| compound | symmetry | case | functional | remark | result |
|---|---|---|---|---|---|
| ZnSiP | C2/m | at 600 K | DFT-r2SCAN | - | cubic forces at classical thermal displacements percent of harmonic 24; four phonon percent of heat carrying phonons scattering 30; tunnelling percent of conductivity 3 |
| rutile NiF2 | P42/mnm, #136 | - | r²SCAN+U | - | nearest neighbours (Ni–F) 2.00 Å |
| grattarolaite (Fe3O3(PO4)) | R3m | - | r²SCAN+U | without LO-TO splitting | highest zone-center phonon frequency 1081 cm⁻¹ |
| SrZrF6 | Cmme | - | DFT-r2SCAN | - | strongest Raman line 572 cm-1; strongest Raman line percent of area 44; strongest Raman line efficiency 29 ×10⁻⁹ per cm per sr; total Raman efficiency 66 ×10⁻⁹ per cm per sr; mean electronic permittivity 2.39 |
| In2Bi4S9 | P-3c1, #165 | - | r²SCAN+rVV10 | - | specific heat at 300 K 0.264 J/(g K) |
| AlGa3Pd4Sr2 | P-4m2, #115 | - | DFT-r2SCAN | - | plasma energy 4.9 eV; root mean square Fermi speed 0.61 ×10⁶ m/s; coupling weighted logarithmic mean phonon energy 7.8 meV; coupling weighted root mean square phonon energy 12 meV; lambda times mean square phonon energy 90 meV²; phonon energy below which half of lambda lies 7.6 meV |
| Ba3AlS4Cl | Pnma | at 300 K | r²SCAN+rVV10 | - | lattice thermal conductivity within one 100 nm grain (a) 0.65 W/(m K); lattice thermal conductivity within one 100 nm grain (b) 0.78 W/(m K); lattice thermal conductivity within one 100 nm grain (c) 0.66 W/(m K) |
| In3Cu8Y | R3m, #160 | - | DFT-r2SCAN | - | electron phonon coupling lambda 0.17; three lowest branches share of lambda 21 %; superconducting temperature 0.00 K; superconducting temperature anisotropic 0.00 K; Sommerfeld coefficient with phonon enhancement 6.1 mJ/(K² mol of formula units); states of both spins at Fermi level 0.18 per eV per atom |